1. 3-layer stack of α-In2Se3-type In2S3 (fourfold side down) in AbBcA BcCaB CaAbC stacking, stacking written from the bottom layer up, anion sites capitalized: r2SCAN+rVV10 (remark: not checked against measurements) absolute value of the vacuum potential step across an isolated α-In2Se3-type In2S3 layer held at this lattice 1.64 V